- Cu4HfZrSe6 (Pm), uniaxial [010] strain of +1.6%: rev-vdW-DF2 atomic volume 21.7 Å^3/atom
- ZnSiO3 (Pnma), constrained to the ZnGeO3 lattice: DFT-PBEsol hole effective mass (harmonic mean over directions) 1.962 m_e, optical transition energy (median) 9.731 eV